At the r²SCAN level, an O atom (bonded to 1 In and 3 Zn at 1.88 to 2.17 Å) in a-InGaZnO<sub>4</sub> at a low density of 5.24 g/cm³ (defect-free quenched configuration #1) (remark: such values missed their lab check; a learned potential made the glass) shows an oxygen-17 quadrupolar coupling C_Q of 1.40 MHz and a η<sub>Q</sub> of 0.24.